ZrHfO4 (Cmmm, orthorhombic), Ag-for-Hf substitution, Δμ_i = 0 for all elements, relative to the elemental phases / hybrid DFT (HSE06) (remark: a hybrid suits this metal reservoir poorly; not checked against measurements) / formation energy with Fermi level at valence band top (charge -3): 18.90 eV
tetragonal TiPbO3 (P4mm, tetragonal), As-for-O substitution, Wyckoff 1b site with 1 Ti neighbours, mean distance 1.76 Å, under the most favourable growth conditions, Δμ_As = -0.01 eV and Δμ_O = -2.51 eV relative to the elemental phases / r2SCAN with HSE06 band edges (remark: an unsure finite-size correction; not checked against measurements) / formation energy with Fermi level at valence band top (charge +7): -3.63 eV / formation energy with Fermi level at valence band top (charge +6): -2.36 eV